First-principles data

tetragonal Fe2Co3Al (space group No. 129) / r2SCAN / formation enthalpy: -0.3 eV/atom
Zn2InAlAs2S2 (space group P21) / r2SCAN / donor level depth EC − ED (hydrogenic model): 16.9 meV / effective Bohr radius of a hydrogenic donor: 39.4 Å / total (electronic + ionic) dielectric constant ε0 for screening of a point charge: 10.8
MgBeSi2C3 (space group P63/mmc) / r2SCAN / formation enthalpy: -0.1 eV/atom
trigonal Bi4As2S3 (space group No. 164) / r2SCAN+rVV10 / bulk elastic modulus: 44 GPa
orthorhombic Rb2O2 (space group No. 71) / r2SCAN / self-trapping energy for holes: 0.68 eV / depth of the in-gap state of the self-trapped hole: 1.69 eV
triclinic Ga7GeTcSi7O28 (space group No. 1) / r2SCAN / G: 64 GPa / E: 164 GPa
monoclinic Pb7CuTi15NbO40 (space group No. 8) / r2SCANh / magnetic moment: 0.0 μ_B/atom
SrCaSiO4 (space group Pnma), (211) surface / r2SCAN / surface energy: 1.2 J/m²
cubic SrGeO3 (space group No. 221), (211)-oriented surface, differently terminated / r2SCAN / surface energy: 1.8 J/m²
monoclinic Rb5Ca2Y2TaO10 (space group No. 12) / an estimate of Ce³⁺'s light (r2SCAN+U ΔSCF and a learned potential's force constants, scaled to measurement) / predicted energy of the 5d–4f luminescence of Ce³⁺: 1.92 eV
beta-RhBi2, (100)-oriented surface / RPA, on RPBE's structures / OH adsorption energy (RPA): 0.92 eV / O adsorption energy (RPA): 2.04 eV / E_ads(O) − E_ads(OH) (RPA): 1.12 eV
La4OsMo5O24 (space group P1) / r2SCANh / theoretical Eg: 2.1 eV
hexagonal TaIr7 (space group No. 187) / r2SCAN / G: 219 GPa / E: 546 GPa
orthorhombic ordered Mg0.5Zn0.5S (space group No. 33) / an optimally tuned hybrid (PBE-based) / tuned fraction of short-range exact exchange: 37.3 % / position variance ⟨r²⟩ − ⟨r⟩² of the tuning Wannier function: 2.06 Å²
monoclinic Ir2As2TeSe (space group No. 4) / r2SCAN+rVV10 / D_calc: 10.95 g cm⁻³ / ΔE vs. competing phases: 32 meV/atom / cohesive energy: 4.93 eV/atom
orthorhombic GaAlSe3 (space group No. 62) / r2SCAN+rVV10 / formation enthalpy: -0.8 eV/atom
orthorhombic TiBBi (space group No. 63) / r2SCAN / bulk elastic modulus: 44 GPa
monoclinic KBa3SbTe2 (space group No. 9) / r2SCAN+rVV10 / volume per atom: 40 Å^3/atom
Ca3PbS4 (space group P21/m) / r2SCAN / magnetic moment: 0.0 μ_B/atom
orthorhombic CdIn2O4 (space group No. 62) / LDA / magnetic moment: 0.0 μ_B/atom
hexagonal SrCo3Rh3As4 (space group No. 187) / r2SCAN / maximum local magnetic moment: 1.38 μ_B / magnetic polarization J: 0.00 T / absolute spin polarisation at the Fermi level: 0.00 % / energetic preference for ferromagnetism over the lowest-lying alternative ordering: -22 meV per magnetic atom
hexagonal Sc2Fe3Al (space group No. 194) / r2SCAN / bulk elastic modulus: 103 GPa
tetragonal SeO2 (space group No. 87) / G0W0 with spin-orbit coupling / theoretical Eg: 6.5 eV
monoclinic Sc7In3S12 (space group No. 11) / r2SCAN+rVV10 / bulk elastic modulus: 35 GPa
orthorhombic Sm2TiO5 / HSE06 (remark: without LO-TO splitting) / highest optical phonon frequency at Γ: 871 cm-1
rhombohedral Li2VB4 (space group No. 166) / r2SCAN / D_calc: 2.53 g cm⁻³ / ΔE vs. competing phases: -16 meV/atom / cohesive energy: 5.15 eV/atom / density of states at the Fermi energy: 0.19 per eV per atom
orthorhombic BeGeN2 (space group No. 55) / HSE06 with spin-orbit coupling where it matters, over all directions / electron band mass: 0.32 mₑ
triclinic Al23VTe13S23 (space group No. 1) / r2SCAN / formation enthalpy: -1.0 eV/atom
monoclinic Tc6CoIr3 (space group No. 11), neutral cobalt vacancy defect (Vac_Co) / r2SCAN / vacancy-induced Δμ_tot: 0.65 μ_B
orthorhombic Si6Se (space group No. 63) / DD-r2SCANH with spin-orbit coupling / theoretical Eg: 0.7 eV
hexagonal Re7CN2 (space group No. 194) / r2SCAN / formation enthalpy: -0.1 eV/atom
RhPd3ZnIn3 (space group R-3m) / r2SCAN / volume per atom: 16 Å^3/atom